First-principles data

formula, symmetry, functional, excess enthalpy over a mechanical mixture of P321 TaNbN2 and P321 TaVN2 [meV atom⁻¹]
N6NbTa3V2, P321, PBEsol, 19.30